{"compound": "β-Ga2O3", "space_group": "C2/m", "system": "pair made of a hafnium atom occupying a gallium lattice site and a zinc atom occupying a gallium lattice site, charge +1, spin 1/2, on the Ga site with 4 O at a mean 1.84 Å and the Ga site with 6 O at a mean 2.00 Å, about C1 symmetry, nucleus: Ga with 4 O at 1.82 to 1.87 Å, 3.19 Å from the atom with the most spin", "method": "r²SCAN on HSE06 geometries", "remark": "the isotropic part lacks core polarization; in a test radical the isotropic part was over 25% off the all-electron value", "isotropic ⁶⁹Ga hyperfine coupling a [MHz]": -34.3, "axial ⁶⁹Ga hyperfine coupling b (A∥ = a + 2b) [MHz]": 0.78}